First-principles data

Q: What does SevenNet-0 (machine-learned potential) give for vanadium dioxide (VO₂) [I4/mmm] (under uniaxial strain of +3% in the [001] direction)?
A: The elastic strain energy is 2.405 meV per atom and the uniaxial stress σ (positive in tension) is 1.042 GPa.

Task: estimate the Stillinger-Weber (force field) result for Zn₃S₂Se [Cm] (under uniaxial strain of -0.8% in the [100] direction).
Answer: elastic strain energy 0.393 meV per atom and uniaxial stress σ (positive in tension) -0.737 GPa

Task: estimate the non-SCC DFTB (tight binding) result for silica (SiO₂) [Ima2] (+1% (001) biaxial strain).
Answer: elastic strain energy 1.446 meV per atom and mean in-plane normal stress in the tension-positive convention 1.380 GPa

Q: What does GGA-PBE give for KYAg₈ intermetallic [C2/m] (-1.5% (001) biaxial strain) (remark: doubtful)?
A: The elastic strain energy is 1.029 meV per atom.

Task: estimate the PET-OMat-S (machine-learned potential) result for the hafnium zirconium vanadium nitride HfZr₂VN₄ [Pmm2] (under uniaxial strain of -1.2% in the [010] direction).
Answer: elastic strain energy 2.445 meV per atom and uniaxial stress σ (positive in tension) -5.837 GPa

Task: estimate the MEAM (force field) result for iron platinum (FePt) [Imm2] (under +1.8% shear between [100] and [010]).
Answer: elastic strain energy 1.260 meV per atom and τ_shear 1.673 GPa

Task: estimate the GGA-PBE result for ordered Sn₀.₅Ge₀.₅Si₂N₄ [Pm] (under biaxial strain of +1% in the (001) plane, other dimensions fixed).
Answer: elastic strain energy 3.121 meV per atom and mean in-plane normal stress in the tension-positive convention 4.277 GPa

Task: estimate the PET-OMat-S (machine-learned potential) result for the iridium nickel germanide IrNiGe₂ [Pmn2₁] (-0.5% (001) biaxial strain).
Answer: elastic strain energy 0.560 meV per atom and mean in-plane normal stress in the tension-positive convention -1.185 GPa